[GAM] BaMg2O3 (Immm): V/N = 13.8 A^3/atom
[PET-OMat-S (machine-learned potential)] La2GaSi2Ge (P-6m2): V/N = 22.7 A^3/atom
[HSE] FePt2Pd (P4/mmm) (remark: not the ground state): D(E) averaged from about 0.2 eV below to about 0.2 eV above E_F = 0.495 states/eV per atom, spin polarisation of the electronic states near the Fermi level = -40.15 %, G_H = 56.15 GPa, aggregate Young's modulus Y (VRH) = 154.9 GPa, second-order elastic constant C11 = 276.4 GPa, second-order elastic constant C12 = 196.5 GPa
[HSE12] InGa4P2Bi3 (R3m): D(E) averaged from about 0.2 eV below to about 0.2 eV above E_F = 0.030 states/eV per atom
[GGA-PBEsol] TiAl3-type VPd3, biaxially strained by -1% in the (001) plane: lowest optical-branch frequency at the BZ center (negative for an imaginary mode) = 152.8 cm-1
[SevenNet-0 (machine-learned potential)] RhPtAl2 (Cmmm) (remark: doubtful: it relaxed to a cell whose proportions differ from the given one's by over 8%; without LO-TO splitting): highest optical phonon frequency at Γ = 257 cm-1
[HSEsol] Hf2CoN (Cmcm): D(E) averaged from about 0.2 eV below to about 0.2 eV above E_F = 0.351 states/eV per atom
[GGA-PBEsol] NaBeAs (P6_3/mmc) (remark: doubtful): average high-frequency dielectric constant = 8.320, orientationally averaged refractive index in the long-wavelength limit = 2.885
[r²SCAN] half-Heusler TiFeTe (remark: without LO-TO splitting): highest optical phonon frequency at Γ = 268 cm-1
[PBEsol+U] Cd3Mn2SeTe4 (I-4m2) (remark: not the ground state): total magnetic moment per atom = 1.00 μB per atom
[MACE-MPA-0 (machine-learned potential)] cubic BaNbO3: lowest optical-branch frequency at the BZ center (negative for an imaginary mode) = 113.0 cm-1
[EV93] Pb2TeSe6 (C2/m) (remark: doubtful): D(E) averaged from about 0.4 eV below to about 0.4 eV above E_F = 0.281 states/eV per atom
[GGA-PBEsol] Pb2SeTe (P-6m2): lowest optical-branch frequency at the BZ center (negative for an imaginary mode) = 16.19 cm-1
[r2SCAN-L] VF5 (Cc), at 1 GPa: computed bandgap energy = 3.41 eV
[HSE] Sc2AuO2 (I4/mmm) (remark: doubtful: it includes the strain energy of another functional's geometry): E_form = -2.65 eV/atom
[SevenNet-l3i5 (machine-learned potential)] Ta4Mo3 (P6/mmm): E_form = -0.12 eV/atom
[r²SCAN] Nb2CoSi2 (Immm): D(E) averaged from about 0.2 eV below to about 0.2 eV above E_F = 0.599 states/eV per atom, Drude plasma energy ħω_p averaged over directions = 3.661 eV, ρ × λ (directional average) = 13.34 10⁻¹⁶ Ω m²
[r²SCAN] Ca2V2O7 (calcium pyrovanadate) (P-1), (001) plane strained biaxially by +2%, remaining dimensions unchanged: strain energy = 6.788 meV/atom, average in-plane normal stress (+ tensile, − compressive) = 3.972 GPa
[PET-OMat-S+D3(BJ) (machine-learned potential)] BeMg3SeTeS2 (Cm), +1.6% uniaxial deformation along [010], cell otherwise fixed: strain energy = 1.571 meV/atom, uniaxial stress (+ tensile, − compressive) = 1.336 GPa
[HISS] Fe2Co (Cmmm): V/N = 12.0 A^3/atom
[LDA] Au2MnGeS4 (I-4) (remark: doubtful: it includes the strain energy of another functional's geometry): E_form = -0.17 eV/atom
[HSE] BaSr3O4 (Pm-3m), biaxially strained by -1% in the (001) plane: computed direct gap E_g,dir = 3.812 eV, strain energy = 2.092 meV/atom, average in-plane normal stress (+ tensile, − compressive) = -1.888 GPa
[r²SCAN] B-ditantalum pentoxide, biaxially strained by -1% in the (001) plane: strain energy = 2.228 meV/atom, average in-plane normal stress (+ tensile, − compressive) = -3.012 GPa
[GGA-PBEsol] GeO2 (germanium(IV) oxide) (Pna2_1): incompressibility = 20 GPa; vs measured: GeO2 (argutite, P42/mnm): bulk modulus = 258 GPa (isothermal)